Q: What does r²SCAN give for orthorhombic Ce₂(CN₂)NCl (No. 65)?
A: The other spins edge below the valence band top is 1.96 eV and the other spins edge above the conduction band bottom is 0.11 eV.

Q: What does r²SCAN+rVV10 give for monoclinic C₁₄H₁₄N₈NiO₂ (No. 14)?
A: The other spins edge below the valence band top is 0.30 eV and the other spins edge above the conduction band bottom is 0.02 eV.

Q: What does r²SCAN+U give for monoclinic YbMnF₅ (No. 15)?
A: The other spins edge below the valence band top is 1.56 eV and the other spins edge above the conduction band bottom is 3.87 eV.

Task: estimate the r²SCAN+rVV10 result for C18H12ClCu2N4O2 (Ama2).
Answer: other spins edge below the valence band top 0.08 eV and other spins edge above the conduction band bottom 0.40 eV

Task: estimate the r²SCAN+rVV10 result for monoclinic PdH₂S₄O₁₄ (No. 14).
Answer: other spins edge below the valence band top 0.67 eV and other spins edge above the conduction band bottom 3.15 eV

Task: estimate the r²SCAN+rVV10 result for triclinic C₁₄H₂₄Cu₂O₂₂ (No. 2).
Answer: other spins edge below the valence band top 0.16 eV and other spins edge above the conduction band bottom 2.60 eV

Q: What does r²SCAN give for monoclinic CuPuSnS₃ (No. 11)?
A: The other spins edge below the valence band top is 0.61 eV and the other spins edge above the conduction band bottom is 0.75 eV.

Q: What does r²SCAN+rVV10 give for C18H32MnN2O8P2 (P-1)?
A: The other spins edge below the valence band top is 2.48 eV and the other spins edge above the conduction band bottom is 0.02 eV.

Q: What does r²SCAN+U give for trigonal LiAgMnCl₆ (No. 163)?
A: The other spins edge below the valence band top is 0.14 eV and the other spins edge above the conduction band bottom is 2.30 eV.

Task: estimate the r²SCAN+U result for triclinic Gd₂Cu(SO₄)₂(TeO₃)₂ (No. 2).
Answer: other spins edge below the valence band top 0.14 eV and other spins edge above the conduction band bottom 1.97 eV

Q: What does r²SCAN give for triclinic EuVO₂(SeO₃)₂ (No. 2)?
A: The other spins edge below the valence band top is 0.17 eV and the other spins edge above the conduction band bottom is 2.31 eV.

Task: estimate the r²SCAN+U result for tetragonal K₂NaNiF₆ (No. 139).
Answer: other spins edge below the valence band top 0.94 eV and other spins edge above the conduction band bottom 1.43 eV

Task: estimate the r²SCAN+U result for Sr2CoO4 (Cmce).
Answer: other spins edge below the valence band top 0.12 eV and other spins edge above the conduction band bottom 0.22 eV

Q: What does r²SCAN give for orthorhombic EuP₆N₁₂H₄ (No. 42)?
A: The other spins edge below the valence band top is 4.15 eV and the other spins edge above the conduction band bottom is 0.04 eV.

Task: estimate the r²SCAN result for Rb3Ca(AsO4)2 (C2/m).
Answer: other spins edge below the valence band top 0.02 eV and other spins edge above the conduction band bottom 3.53 eV

Task: estimate the r²SCAN+U result for trigonal Tl₃Mn₂VF₉ (No. 164).
Answer: other spins edge below the valence band top 2.15 eV and other spins edge above the conduction band bottom 0.06 eV

Task: estimate the r²SCAN+U result for orthorhombic Ag₂CuF₄ (No. 65).
Answer: other spins edge below the valence band top 0.02 eV and other spins edge above the conduction band bottom 0.41 eV

Task: estimate the r²SCAN+U result for Zn2Cr3O8 (P-1).
Answer: other spins edge below the valence band top 0.95 eV and other spins edge above the conduction band bottom 1.79 eV

Task: estimate the r²SCAN+U result for TiP3O9 (Cc).
Answer: other spins edge below the valence band top 2.88 eV and other spins edge above the conduction band bottom 0.66 eV

Task: estimate the r²SCAN+U result for trigonal TlUV₂O₈ (No. 164).
Answer: other spins edge below the valence band top 1.04 eV and other spins edge above the conduction band bottom 0.27 eV

Q: What does r²SCAN give for rhombohedral Li₄Pu₃AsS₈ (No. 166)?
A: The other spins edge below the valence band top is 1.22 eV and the other spins edge above the conduction band bottom is 0.14 eV.

Q: What does r²SCAN+U give for brown phase BaNd₂CuO₅?
A: The other spins edge below the valence band top is 0.66 eV and the other spins edge above the conduction band bottom is 0.69 eV.

Task: estimate the r²SCAN+U result for triclinic Fe₂Ti₃V(PO₄)₆ (No. 1).
Answer: other spins edge below the valence band top 2.51 eV and other spins edge above the conduction band bottom 0.15 eV

Q: What does r²SCAN+rVV10 give for tetragonal CsEuBrCl₂ (No. 127)?
A: The other spins edge below the valence band top is 4.36 eV and the other spins edge above the conduction band bottom is 0.19 eV.